Within r²SCAN, Sc2Sn2O7 (C2/m) is found to have a CBM effective mass of 0.49 m_e.

Within r2SCAN+D3(BJ), cubic Ba4Te3O (Pm-3m) is found to have a CBM effective mass of 0.39 m_e.

Within mBJ, orthorhombic BaO3 (Aea2) is found to have a CBM effective mass of 1.32 m_e.

orthorhombic YGaO3 (Pcca) was studied in r²SCAN, where its CBM effective mass equals 0.39 m_e.

RbLiMgO2 (C2/m) was studied in vdW-DF-cx, where its CBM effective mass equals 0.39 m_e.

Ca6GeO8 (Fm-3m) was studied in HLE17, where its CBM effective mass equals 0.54 m_e.

Within HLE17, tetragonal LiCa2NTe (P4/mmm) is found to have a CBM effective mass of 0.45 m_e.

trigonal SrAl2C2 (P-3m1) was studied in sX-LDA, where its CBM effective mass equals 0.34 m_e.

Within PBEsol, monoclinic SnGeSi2O8 (P2/m) is found to have a CBM effective mass of 0.30 m_e.

tetragonal Cs2AlF5 (P4/mmm) was studied in sX-LDA, where its CBM effective mass equals 0.65 m_e.

trigonal LaAg2InO4 (P-3m1) was studied in rev-vdW-DF2, where its CBM effective mass equals 0.36 m_e.

monoclinic K2WO2F4 (C2/m) was studied in SCAN+rVV10 (remark: doubtful), where its CBM effective mass equals 6.37 m_e.